Pb7SSe5Te in R3m; PET-OMat-S (machine-learned potential); elastic stiffness constant C44 34.77 GPa; ν (Hill average) 0.279; longitudinal sound velocity vl (polycrystalline) 3.016 km s⁻¹; speed of sound (shear waves, polycrystal) 1.670 km s⁻¹; θD from the mean sound velocity 177.7 K
FLiSSr in P4/nmm; PET-MAD-S 1.6 (machine-learned potential); bulk modulus K 54 GPa